Computed values

| formula | symmetry | system | theory | result | observed |
|---|---|---|---|---|---|
| Cd2MnO3 | P31m | - | r2SCAN+U | ρ 5.94 g cm⁻³; decomposition energy (negative if stable) 65 meV per atom | - |
| Ac2CoReO6 | P21/c | - | r2SCAN | ρ 9.98 g cm⁻³; decomposition energy (negative if stable) 87 meV per atom; crystal binding energy relative to isolated atoms 6.23 eV/atom | - |
| Mn2Rh4PbGe | P4/nmm | - | r2SCAN | ρ 11.19 g cm⁻³; crystal binding energy relative to isolated atoms 4.80 eV/atom; N(EF) 0.305 per eV per atom | - |
| Cs3BAs2 | C2/c | - | PBE | ρ 3.80 g cm⁻³; decomposition energy (negative if stable) -39 meV per atom; crystal binding energy relative to isolated atoms 2.76 eV/atom | Cs3BAs2 (phase not stated): density 3.929 g/cm³ (monoclinic, calculated from X-ray cell) |
| YMnNi | Imma | - | r2SCAN | ρ 6.58 g cm⁻³; decomposition energy (negative if stable) 28 meV per atom; crystal binding energy relative to isolated atoms 4.23 eV/atom; N(EF) 0.55 per eV per atom | - |
| MoMnB2 | I41md | no spin | r2SCAN | ρ 7.80 g cm⁻³; crystal binding energy relative to isolated atoms 5.59 eV/atom; N(EF) 1.21 per eV per atom | - |
| SeOBr2 | Pmn21 | - | r2SCAN+D4 | ρ 3.85 g cm⁻³; decomposition energy (negative if stable) 19 meV per atom | SeOBr2 (phase not stated): density 3.38 g/cm³ (298 K) |
| NaF3 | R-3m | - | PBE | ρ 2.03 g cm⁻³; decomposition energy (negative if stable) 14 meV per atom; crystal binding energy relative to isolated atoms 2.54 eV/atom | - |
| Ra2InO3Cl | P4/nmm | - | r2SCAN | ρ 7.52 g cm⁻³; decomposition energy (negative if stable) -31 meV per atom; crystal binding energy relative to isolated atoms 4.65 eV/atom | - |
| Lu4Bi2O9 | C2/m | - | r2SCAN | ρ 10.04 g cm⁻³; decomposition energy (negative if stable) 57 meV per atom; crystal binding energy relative to isolated atoms 6.11 eV/atom | - |
| alpha-AgVO3 | - | - | r2SCAN | ρ 4.76 g cm⁻³; decomposition energy (negative if stable) 5 meV per atom; crystal binding energy relative to isolated atoms 5.06 eV/atom | AgVO3 (orthorhombic): density 5200 kg/m³ |
| CsFeMo2O8 | P-3m1 | - | r2SCAN | ρ 3.72 g cm⁻³; decomposition energy (negative if stable) -7 meV per atom; crystal binding energy relative to isolated atoms 5.37 eV/atom | - |
| Cu3ScSe3 | C2/m | spin-unpolarized | r2SCAN | ρ 5.97 g cm⁻³; crystal binding energy relative to isolated atoms 4.09 eV/atom | Cu3ScSe3 (trigonal, Cu2Gd2/3Se2 type): density 6.34 g/cm³ (X-ray) |
| L21 Rh2MnGe | - | - | r2SCAN | ρ 10.07 g cm⁻³; crystal binding energy relative to isolated atoms 5.08 eV/atom; N(EF) 0.277 per eV per atom | - |
| Co3Ni2Rh | Amm2 | - | r2SCAN+rVV10 | ρ 9.84 g cm⁻³; crystal binding energy relative to isolated atoms 5.11 eV/atom; N(EF) 0.62 per eV per atom | - |
| Gd2Th5O13 | P1 | - | r2SCAN | ρ 9.22 g cm⁻³; decomposition energy (negative if stable) 45 meV per atom; crystal binding energy relative to isolated atoms 7.76 eV/atom | - |
| BaHgPb | P63mc | - | r2SCAN | ρ 8.81 g cm⁻³; crystal binding energy relative to isolated atoms 2.42 eV/atom; N(EF) 0.09 per eV per atom | - |
| BaPbZr2O6 | P4/mmm | - | r2SCAN | ρ 7.07 g cm⁻³; decomposition energy (negative if stable) 46 meV per atom; crystal binding energy relative to isolated atoms 6.45 eV/atom | - |
| LuHO | P4/nmm | - | r2SCAN | ρ 10.63 g cm⁻³; decomposition energy (negative if stable) 5 meV per atom; crystal binding energy relative to isolated atoms 5.60 eV/atom | - |
| K2SeAt6 | P4/mnc | - | r2SCAN+rVV10 | ρ 6.31 g cm⁻³; decomposition energy (negative if stable) 58 meV per atom | - |
| MnFeO2(OH)2 | Cc | - | r2SCAN+U | ρ 4.37 g cm⁻³; decomposition energy (negative if stable) 20 meV per atom | - |
| MnNi2Be2 | I4mm | - | r2SCAN+rVV10 | ρ 6.54 g cm⁻³; decomposition energy (negative if stable) 54 meV per atom; crystal binding energy relative to isolated atoms 4.52 eV/atom; N(EF) 0.49 per eV per atom | - |
| ZrSi | Fm-3m | - | PBE | ρ 5.04 g cm⁻³; decomposition energy (negative if stable) 242 meV per atom; crystal binding energy relative to isolated atoms 6.08 eV/atom; N(EF) 0.24 per eV per atom | ZrSi (phase not stated): density 5.56 g/cm³ (X-ray) |
| Sr2NCl | R-3m | - | PBE | ρ 3.97 g cm⁻³; decomposition energy (negative if stable) -154 meV per atom; crystal binding energy relative to isolated atoms 3.92 eV/atom | - |
| CsCuO2 | Cmcm | - | r2SCAN | ρ 4.32 g cm⁻³; decomposition energy (negative if stable) -82 meV per atom; crystal binding energy relative to isolated atoms 3.71 eV/atom | - |
| CePt4B | P6/mmm | - | PBE | ρ 15.44 g cm⁻³; decomposition energy (negative if stable) -9 meV per atom; crystal binding energy relative to isolated atoms 6.23 eV/atom; N(EF) 1.23 per eV per atom | - |
| Re5Ru2B4 | R-3m | - | r2SCAN | ρ 15.41 g cm⁻³; crystal binding energy relative to isolated atoms 7.06 eV/atom; N(EF) 0.392 per eV per atom | - |
| FePS4 | P-42m | - | r2SCAN+rVV10 | ρ 2.73 g cm⁻³; decomposition energy (negative if stable) 115 meV per atom; crystal binding energy relative to isolated atoms 3.74 eV/atom | - |
| CrIBr2 | C2/m | - | r2SCAN+rVV10 | ρ 4.82 g cm⁻³; decomposition energy (negative if stable) 3 meV per atom; crystal binding energy relative to isolated atoms 2.97 eV/atom | - |
| CrVAsBr2 | P-3m1 | - | r2SCAN+rVV10 | ρ 5.22 g cm⁻³; decomposition energy (negative if stable) 76 meV per atom; crystal binding energy relative to isolated atoms 3.80 eV/atom | - |
| YScSe3 | Pnma | - | r2SCAN+rVV10 | ρ 5.30 g cm⁻³; decomposition energy (negative if stable) 52 meV per atom; crystal binding energy relative to isolated atoms 5.37 eV/atom | - |
| Hf2ON2 | P-3m1 | - | r2SCAN | ρ 11.24 g cm⁻³; decomposition energy (negative if stable) 165 meV per atom; crystal binding energy relative to isolated atoms 7.33 eV/atom | - |